Calculated properties

Si in P63/mmc, #194, Al on Si's site at the I3 (T2) stacking fault on (0001), charge state -1, relative to its bulk site by PBEsol on rescaled r2SCAN geometries (VASP) (remark: not checked against measurements) -> site energy (1.2 Å from the fault's middle, in hexagonal stacking) 0.023 eV, site energy (2.0 Å from the fault's middle, in cubic stacking) 0.029 eV, site energy (5.1 Å from the fault's middle, in hexagonal stacking) 0.022 eV
monoclinic ZrO2 in P21/c, interstitial F next to interstitial H, charge +1, C1 symmetry, local vibrational mode: the 2nd highest of 2, a bend or wag of H across its bond to O by r2SCAN -> share of the mode's kinetic energy (on the defect's H) 0.83, share of the mode's kinetic energy (on an O 0.97 Å from the defect's H) 0.09
wurtzite AlN with La on 16.7% of the cation sites, (0001) film at 0% biaxial strain, one quasi-random Al40La8N48 cell, single domain by r2SCAN (remark: not checked against measurements) -> piezoelectric constant e33 1.11 C/m², piezoelectric constant e31 -0.57 C/m², piezoelectric constant e15 -0.54 C/m², piezoelectric constant e31,f of a clamped film -0.94 C/m²
[GeF4(H2O)2](aq), octahedral coordination, spin singlet by B3LYP-D4/C-PCM with no outer waters -> O-H bond length of the most positive H 0.975 Å, zero-point energy 155.9 kJ/mol, coordination number of Ge 6